Cd2I3Cl (R-3m, rhombohedral), 2D slab, 3 layers; PBEsol+D3; electron band mass: 0.52 m₀
Hf4PtS8Se2 (Cm, monoclinic); GGA-PBE; electron band mass: 0.90 m₀
La3YAl4O12 (Im-3m, cubic); GGA-PBE; electron band mass: 0.53 m₀
KLaTi2O6 (I-42m, tetragonal); r2SCAN+rVV10; electron band mass: 1.12 m₀
MoW2O9 (Cmmm, orthorhombic); PBE+U (remark: doubtful); electron band mass: 0.25 m₀
Sn2Ge2SeTe3 (Pm, monoclinic), 2D slab, 1 layer; rev-vdW-DF2; electron band mass: 0.29 m₀
Sc2TiSiO7 (Cm, monoclinic); DFT-LDA (remark: doubtful); electron band mass: 4.16 m₀
MgSn2Zn3S3Se3 (P31m, trigonal); GGA-PBE (remark: doubtful); electron band mass: 0.49 m₀
Sc3InAlN5 (Imm2, orthorhombic); r²SCAN; electron band mass: 0.37 m₀
CaMgSiCO6 (R3, rhombohedral); DFT-LDA; electron band mass: 0.75 m₀
PbGeCl4 (Pmn2_1, orthorhombic); GGA-PBEsol; electron band mass: 0.71 m₀
SnCN2H5I2Br (Pm, monoclinic); PBEsol+D3; electron band mass: 0.39 m₀
KLaZrSnO6 (I4/mmm); GGA-PBEsol (remark: doubtful); electron band mass: 1.89 m₀
BN (P-6m2), sheet, 2 layers; non-SCC DFTB+LJ (tight binding); electron band mass: 0.54 m₀
Cs4Si2AsP3 (Cm); PBE+D3(BJ); electron band mass: 0.55 m₀
MgGeCS (Pmm2, orthorhombic); rSCAN; electron band mass: 0.38 m₀
HgMgZn2S2Se2 (P1, triclinic); GGA-PBE; electron band mass: 0.12 m₀
InGaAlAs3 (Pm, monoclinic); r²SCAN; electron band mass: 0.07 m₀
Sr3ZrTi2O9 (Cmmm, orthorhombic); mBJ; electron band mass: 0.85 m₀
In2GaAlO6 (R3, rhombohedral); PBE+D3(BJ); electron band mass: 0.22 m₀
CdBi2O6 (Pmn2_1, orthorhombic); r²SCAN (remark: doubtful: the gap is so narrow that the bands may be inverted); electron band mass: 0.39 m₀
Na4SiGeS4O2 (Cm, monoclinic); GGA-PBE; electron band mass: 0.44 m₀
Sc3GaB5Al3N12 (P31m); r²SCAN; electron band mass: 1.27 m₀
Te2S (C2, monoclinic); PBE+D3 (remark: doubtful); electron band mass: 0.19 m₀